Simulation summary

* an O vacancy with added SH near the interface of amorphous SiO2 on amorphous InGaZnO4, 0.8 Å into the amorphous InGaZnO4 from interface 1: DFT (r2SCAN) (remark: one site in one model; shallow levels aren't counted; the passivant doesn't stay bonded at the defect; includes a wider rearrangement of the stack; a more oxidized form may be more stable) lowest-formation-energy charge state with the Fermi level at the valence band edge of amorphous InGaZnO4 6 e, q(E_F = E_CBM), a-InGaZnO4 1 e